Q: What does DFT (LDA) give for tetragonal C2 La3 Si2 in I4/mmm?
A: The formation energy from the elements is -0.32 eV/atom.

Q: What does DFT (LDA) give for MoCu3Te4 in P-43m (remark: doubtful: it includes the strain energy of another functional's geometry)?
A: The formation energy from the elements is 0.02 eV/atom.

Q: What does DFT-r2SCAN give for tetragonal Ru4 Ta3 Ti1 in I4/mmm?
A: The formation energy from the elements is -0.48 eV/atom.

Q: What does DFT-PBEsol give for Mg3ZnSe2Te2 in Pmm2?
A: The formation energy from the elements is -0.87 eV/atom.

Task: estimate the RPA@r2SCAN result for rhombohedral As1 Bi1 S3 in R3m.
Answer: formation energy from the elements -0.25 eV/atom

Q: What does PET-OMat-S (machine-learned potential) give for monoclinic C3 Hf2 Ru2 in C2/m?
A: The formation energy from the elements is -0.40 eV/atom.

Q: What does DFT-r2SCAN give for tetragonal Hf1 Nb1 Sb1 Zr1 in I4/mmm?
A: The formation energy from the elements is -0.42 eV/atom.

Task: estimate the DFT-r2SCAN result for rhombohedral Cu3 Mo3 Ru2 in R32.
Answer: formation energy from the elements 0.25 eV/atom